Calculated properties

- trigonal La₂Se₃ [P3̄m1]: HSE06 computed band gap 2.57 eV; vs lab value: La2Se3 (I-43d): band gap 2.3 eV
- tetragonal TiAg₂Au [I4/mmm]: MACE-MPA-0 (machine-learned potential) (remark: without LO-TO splitting) highest phonon wavenumber at q = 0 (without LO–TO splitting) 199 cm-1
- wurtzite MgSe [P6₃mc]: HSE06 mean atomic volume 26.4 A^3/atom
- cubic Co₃PdN [Pm3̄m]: r²SCAN mean atomic volume 10.9 A^3/atom
- cubic Ag₃VSe₄ [P4̄3m]: PET-OMat-S (machine-learned potential) B_0 19 GPa
- SrGeSb2O8 [C2/m]: vdW-DF3-opt1 mean atomic volume 14.0 A^3/atom
- rhombohedral CdCN₂ [R3̄m], +0.75% uniaxial strain along [11-20]: PBEsol (remark: without LO-TO splitting) highest phonon wavenumber at q = 0 (without LO–TO splitting) 2015 cm-1
- hexagonal TaHf₂AlB₈ [P6/mmm], on the lattice of TaNb2AlB8: HISS+SOC D(E) averaged from about 0.4 eV below to about 0.4 eV above E_F 0.123 states/eV per atom
- orthorhombic LuAuOS [Cmme]: HSE06 computed band gap 0.95 eV
- tetragonal ZrNi₂Si₂ [I4/mmm]: PET-OMAD-S (machine-learned potential) C44 89.98 GPa, Poisson's ratio (Hill) 0.324, longitudinal wave speed c_L in a polycrystal 6.258 km s⁻¹, transverse wave speed c_T in a polycrystalline solid 3.196 km s⁻¹, θ_D^el 448.6 K
- cubic MgZnY₄O₈ [F4̄3m]: r2SCAN+D3(BJ) average electronic part of the relative permittivity 3.669, long-wavelength refractive index n_∞ averaged over polarisation directions 1.915, Δn (n_e − n_o) 0.000
- monoclinic K₂NaSc₃Se₆ [Cm]: r²SCAN (remark: doubtful) hole effective mass (harmonic mean over directions) 0.467 m_e
- rhombohedral GaB₄N₄P [R3m]: LDA D(E) averaged from about 0.2 eV below to about 0.2 eV above E_F 0.029 states/eV per atom
- orthorhombic Sn₅Ge₂Si₃ [Imm2]: LDA D(E) averaged from about 0.2 eV below to about 0.2 eV above E_F 0.123 states/eV per atom
- tetragonal Mg₂Y₃Lu [P4/mmm]: MACE-MPA-0 (machine-learned potential) B_0 36 GPa
- Ti2N2S [I4/mmm]: r²SCAN (remark: doubtful) effective mass of electrons 0.25 m_e